Computed values

- the aqueous cleavage of the Si-O bond of Si(OH)2F-OSi(OH)3 (a cluster model of SiO2) by NH3, 3 further explicit waters, etchant at 1 mol/L, associative path: r²SCAN-D4/SMD//B3LYP-D4 (remark: this method missed its lab check) Gibbs free energy barrier at 25 °C (largest rise from the reactants or any preceding minimum) 86.9 kJ mol⁻¹, log10 of the per-bond transition state theory rate in s⁻¹ at 25 °C in 1 M etchant -2.4
- Si–Si bond-breaking reaction of NH4⁺/F⁻ with Si(SiH3)(OH)2-SiH3, a cluster model for silicon, in water, 3 further explicit waters, etchant at 1 mol/L, its parts already together, an alternative to the lowest path found, associative path: r²SCAN-D4/SMD//B3LYP-D4 (remark: this method missed its lab check) Gibbs free energy barrier at 25 °C (largest rise from the reactants or any preceding minimum) 48.5 kJ mol⁻¹
- amorphous Al2O3 with a surface fluorine density of 7.2 nm⁻², surface O atom (bonded to 2 Al, and to Hf of the adsorbate; 2.1 Å below the adsorbate-free surface's top heavy atom) beside intact adsorbed HfCl4, coverage 0.90 per nm²: HSE06 ΔSCF on r²SCAN+rVV10 geometries (remark: its lab check passed, but had no case like this; one small patch, and a learned potential made the glass; the surface is metastable, as it has a lower form; at best metastable, as a reacted form is lower) O 1s core-electron binding energy (CEBE) from the adsorbate-free substrate's vacuum level on a scale anchored to one measured line 537.53 eV, ΔBE(O 1s) vs. the substrate peak -0.19 eV
- the gas-phase dissociative ionization e⁻ + PtCl(CO) → Pt(CO) + Cl⁺ + 2 e⁻: CCSD(T)//ωB97X-D3(BJ) (remark: not checked against measurements) thermodynamic energy threshold E_thr at 0 K 15.87 eV
- amorphous In-Ga-Zn-O (In:Ga:Zn = 2:2:1), O atom (bonded to 2 In and 2 Ga; 2.82 Å from the defect) at interstitial H (charge -1; as a hydroxyl; nearest metals Ga at 2.3 Å, In at 2.5 Å, In at 2.7 Å, In at 2.9 Å and Zn at 3.2 Å): HSE06 on r²SCAN geometries (remark: such values missed their lab check; a learned potential made the glass; metals trap two of the electrons, and in HSE06 such forms are almost never as stable as charge +1) nuclear quadrupole coupling constant C_Q of ¹⁷O -2.52 MHz
- Be + Y system (two neutral atoms in free space), lowest electronic state found, classical scattering by the repulsive part of the potential, by centre-of-mass energy: scalar-relativistic Hartree-Fock (remark: not checked against measurements) σm at 100 eV 2.40 Å², σm at 300 eV 1.23 Å², σm at 1000 eV 0.525 Å², σm at 3000 eV 0.204 Å²
- Ca + Os system (two neutral atoms in free space), lowest electronic state found, the interaction energy over the bare nuclei's repulsion: scalar-relativistic r²SCAN (remark: not checked against measurements) interatomic screening function at 0.7 Å separation 0.0206, interatomic screening function at 0.8 Å separation 0.0137, interatomic screening function at 0.9 Å separation 0.00918
- otherwise H-covered 4H-SiC(000-1), reaction SiH3CH3(g) → SiH2CH3* + H* (dissociative adsorption) at two neighbouring top atoms (bare C and bare C), 0.98 nm² cell: r²SCAN+rVV10 (remark: its electronic state is in doubt) TS distance between the Si and C atoms that become bonded 2.66 Å, TS distance between the H and C atoms that become bonded 1.83 Å, R(Si-H) in the transition-state geometry, bond broken 1.59 Å, lower limit of the transition-state imaginary frequency 451 cm⁻¹
- otherwise chlorine-covered silicon (001)-(2×1) surface, reaction SiCl2(g) → SiCl2* (addition to dangling bonds; the Si atom bridges the two sites) at the two atoms of one dimer (bare Si and bare Si), 2.36 nm² cell: r²SCAN+rVV10 (remark: the saddle may be that of another motion) ΔE_ZPE of the intrinsic activation barrier (adsorbed state → TS) -0.02 eV, ΔE_ZPE of the TS with respect to the separated reactants 0.05 eV
- *CH3C(C)OH → *CH3C(C)O + *H over Ir(111): RPBE//rev-vdW-DF2 (remark: not checked against measurements) reaction energy for separately adsorbed reactants and products 0.08 eV
- m-hafnium oxide, Nb replacing Hf next to a Hf vacancy (Nb_{Hf}–V_{Hf}), in the lowest form on its migration path: DFT (PBEsol) (remark: a rival form or path lies close; not checked against measurements) lowest principal value of the defect elastic dipole, q = -3, Fermi energy at the valence-band maximum (expansion positive) -0.1 eV, intermediate principal component of the defect elastic dipole in charge state -3, Fermi energy at the valence-band maximum, positive for a defect that expands the host 2.0 eV, highest principal component of the elastic dipole tensor, P_max (charge state -3, Fermi level at the valence band maximum, positive for expansion of the host) 15.4 eV
- gaseous Ru(NH2), name: amidoruthenium: ωB97M-V//ωB97X-D3(BJ) GS spin multiplicity 4
- aluminum nitride, N antisite on the Al site (N_{Al}), net spin 0 μB at charge 0 and 1 μB at charge -1, in a metastable form at charge 0: DD-r²SCAN (remark: a lower electronic state was found; such values missed their lab check) emission FWHM at 0 K for electron capture in charge state 0 0.60 eV, photoluminescence linewidth at 0 K for recombination of a valence-band hole with the defect in charge state -1 0.57 eV
- gas-phase dissociative ionization e⁻ + SiH2(NCMe) → SiH2⁺ + MeCN + 2 e⁻, NCMe: acetonitrile: PBE0-D3(BJ)//ωB97X-D3(BJ) (remark: not checked against measurements) thermodynamic energy threshold E_thr at 0 K 10.01 eV
- antipolar Pbca-ZrO2 with 6.25% of the host cations replaced by indium and 6.25% by tantalum, stress-free, one quasi-random Zr28In2Ta2O64 cell: DFT (PBEsol) (remark: not checked against measurements) smallest pseudocubic lattice constant 5.017 Å, length of the middle pseudocubic axis 5.069 Å, max(apc, bpc, cpc) 5.242 Å
- antipolar o-HfO2 (Pbca) with 9.38% Sr cation substitution compensated by 4.69% vacancies on the O sublattice, stress-free, one quasi-random Hf29Sr3O61 cell: HSE06 on r²SCAN+rVV10 geometries (remark: not checked against measurements; the polar phase is strongly distorted) ΔE vs. Pca2_1 -53.1 meV per formula unit
- α-quartz silica (space group P3221), C replacing Si (C_{Si}), net spin 1 μB at charge -1 and 0 μB at charge -2: HISS (remark: it has rearranged away from the named sites; one charge is never the lowest (negative U); the same atoms are lower as another defect) offset ΔQ of the potential energy curve minima for charge states -1 and -2 3.48 amu^½ Å, largest atom displacement on changing charge state, -1/-2 0.35 Å
- gas-phase ion-pair process e⁻ + MoOCl(OH) → MoOCl⁺ + OH⁻ + e⁻: r²SCAN-D4//ωB97X-D3(BJ) (remark: not checked against measurements) thermodynamic energy threshold E_thr at 0 K 11.28 eV
- MoSi2 (space group I4/mmm), C11b structure, in shear on (001) along [100], other stresses relaxed: r2SCAN meta-GGA (remark: this method missed its lab check) theoretical shear strength at the first true-stress peak 37.0 GPa, τ_ideal/G 0.174
- *W(OH)Cl4 → *WOCl4 + *H on t-WSi2(112) (tetragonal phase, Si-terminated): rev-vdW-DF2 (remark: this method puts whole depositions too far uphill; the surface itself rearranges) reaction energy for separately adsorbed reactants and products -0.50 eV
- titanium disilicide (space group Fddd), Cl bound to the Ti vacancy, Cl next to 4 Ti and 6 Si, one Si atom moved from its own site to a site of Ti: r²SCAN+rVV10 on rescaled r²SCAN geometries (remark: not checked against measurements) binding energy of interstitial chlorine to the vacancy excluding ZPE (positive for attraction) 2.72 eV, Eb(Cl–vacancy) for interstitial Cl (positive = bound, incl. r²SCAN ZPE) 2.72 eV
- SiO2 on Si(110) (model 2), O atom (bonded to 2 Si at 1.59 to 1.60 Å with an angle of 144°; 3.7 Å into the amorphous SiO2 from the interface) in a stack: HSE06 hybrid DFT (remark: one small model of the interface) ground-state IAO charge of O -0.92 e
- the reaction CH2CHCHCH* + O* → CH2CHCHC* + OH* on Rh(111): RPBE//rev-vdW-DF2 (remark: not checked against measurements) reaction energy for separately adsorbed reactants and products 0.17 eV
- CH3CH(ads) → CH3C(ads) + H(ads) on Si-terminated TaSi2(10-12): optB88-vdW//rev-vdW-DF2 (remark: not checked against measurements) reaction energy for separately adsorbed reactants and products -0.20 eV